Computed values

We ran r²SCAN+U on MgCo3MnO8 in C2 and found that its isochoric specific heat at 298 K is 0.574 J/(g K).

When α-Na3PO4 is calculated with r²SCAN, the isochoric specific heat at 298 K is 0.901 J/(g K).

We ran r²SCAN on Cu2ScO4 in C2/c, #15 and found that its isochoric specific heat at 298 K is 0.561 J/(g K).

When AgHg2BS4 in Pmn21, #31 is calculated with r²SCAN, the isochoric specific heat at 298 K is 0.269 J/(g K).

We ran r²SCAN on Ba3InRhO6 in R-3c and found that its isochoric specific heat at 298 K is 0.320 J/(g K).

When ordered Ba0.25Sr0.75F2 in Pm-3m, #221 is calculated with r²SCAN, the isochoric specific heat at 298 K is 0.495 J/(g K).

We ran r²SCAN on Ga5P3Se3 in Pmm2, #25 and found that its isochoric specific heat at 298 K is 0.365 J/(g K).

When CaB2N2H10 in C2 is calculated with r²SCAN+rVV10, the isochoric specific heat at 298 K is 1.44 J/(g K).

When Ba7Cl2F12 in P-6, #174 is calculated with r²SCAN, the isochoric specific heat at 298 K is 0.389 J/(g K).

When La3MnInS7 in P63, #173 is calculated with r²SCAN, the isochoric specific heat at 298 K is 0.344 J/(g K).

When Zn4MnSe5 in Cm, #8 is calculated with r²SCAN, the isochoric specific heat at 298 K is 0.333 J/(g K).

We ran r²SCAN on CuVF6 in P-1, #2 and found that its isochoric specific heat at 298 K is 0.713 J/(g K).

When CsLi2BS3 in Pnma, #62 is calculated with r²SCAN, the isochoric specific heat at 298 K is 0.564 J/(g K).

When MgGaAlO4 in P4122, #91 is calculated with r²SCAN, the isochoric specific heat at 298 K is 0.655 J/(g K).

We ran r²SCAN+rVV10 on Y2GeSe4 in Fd-3m, #227 and found that its isochoric specific heat at 298 K is 0.297 J/(g K).

We ran r²SCAN on RbBi(SCN)4 in P21212, #18 and found that its isochoric specific heat at 298 K is 0.492 J/(g K).